InGaZnO₄ in a low-density amorphous state at 5.24 g/cm³, O atom (bonded to 3 In; 3.76 Å from the defect) at an O vacancy (charge +2; the missing O was bonded to 2 In and 1 Zn; nearest metals In at 2.0 Å, In at 2.1 Å, Zn at 2.3 Å, Ga at 3.1 Å and Zn at 3.2 Å) | HSE06 on r2SCAN geometries (remark: such values missed their lab check; a learned potential made the glass; includes a lasting rearrangement of the glass) | ¹⁷O quadrupole coupling constant (C_Q): 4.18 MHz
thermal ALD of Al3Ti on Al-terminated Al3Ti(110) from Ti(N(CH3)2)2Cl2, then Al(CH3)3, then H2, doses: 10 Pa for 2 s then 100 Pa for 10 s then 100 Pa for 10 s, with 5 s purges | a mean-field microkinetic model on optB88-vdW//rev-vdW-DF2 (worse than guessing on published processes) (remark: this model missed its lab check; growth from the precursor alone may be false; the model has no sink for the precursor's carbon, so any that stays limits growth; saturation is unsure, as dense layers rebuild the surface; no growth of Al3Ti, with solid TiC favoured; that may be false, as this functional puts deposition too far uphill; not yet steady) | net GPC (Al, 100 °C): 0.00 atoms/nm² | net GPC (Ti, 100 °C): 0.012 atoms/nm² | net GPC (Al, 200 °C): -0.016 atoms/nm² | net GPC (Ti, 200 °C): 0.00 atoms/nm²
Ti(NMe2)4 adsorbed on Ru(0001), with a full layer of H in fcc hollows, coverage 0.99 per nm², intact | r2SCAN+rVV10 (remark: at best metastable, as a reacted form is lower in r2SCAN+rVV10) | q_ads (Bader, net): 0.09 e | ΔΦ_ads: -0.77 eV
the reaction BC* → B* + C* on Al/Ni-terminated NiAl(110) | harmonic transition-state theory on r2SCAN+rVV10//rev-vdW-DF2 (remark: the same calculation in rev-vdW-DF2 missed its lab check on barriers; the saddle has no imaginary mode on a rigid slab) | log10(k_1/s⁻¹), forward step, T = 200 °C: -2.2 | log10(k_1/s⁻¹), forward step, T = 300 °C: 0.4 | log10(k_1/s⁻¹), forward step, T = 400 °C: 2.3 | log10 of the reverse rate coefficient in s⁻¹ per surface site at 300 °C, for unit coverages of the reacting species: -0.6
amorphous 1:3:6 indium-gallium-zinc oxide, O atom (bonded to 1 Ga and 3 Zn; 3.99 Å from the defect) at interstitial H (charge -1; as a hydroxyl; nearest metals Ga at 2.4 Å, Zn at 2.6 Å, In at 2.7 Å, In at 2.7 Å and Zn at 3.0 Å) | DFT-r2SCAN (remark: not checked against measurements; a learned potential made the glass; metals trap two of the electrons, and in HSE06 such forms are almost never as stable as charge +1; without the cell's charged background, about 0.2 eV higher per unit of positive charge; with the core hole its sign may differ) | O 1s binding energy shift in the initial-state approximation, relative to the O mean in the pristine film: 0.41 eV | initial-state contribution to the O 1s binding energy shift, referenced to the same atom with no defect present: 0.04 eV
fcc Ni, v_Ni-Pt_Ni, in the lowest form on its migration path | RPBE | site-projected magnetic moment at the solute, μ_solute: 0.3 Bohr magnetons | change in total magnetic moment due to the defect: -1.0 Bohr magnetons
gas-phase reaction Hf(MeCp)(NEt2)3 → Hf(MeCp)(NEt2)2 + NEt2 | a collision-limit estimate on ωB97M-V//PBE0-D3(BJ) (remark: not checked against measurements) | upper-limit estimate of log10(k_∞ / s⁻¹) at T = 200 °C: -19.8 | upper-limit estimate of log10(k_∞ / s⁻¹) at T = 300 °C: -12.7 | upper-limit estimate of log10(k_∞ / s⁻¹) at T = 400 °C: -7.7
single gas-phase pair of neutral Se and Sn atoms, lowest electronic state found, relative to the separate atoms | scalar-relativistic MP2 (remark: not checked against measurements) | interaction potential at an internuclear distance of 2 Å: -3.141 eV | interaction potential at an internuclear distance of 2.2 Å: -4.534 eV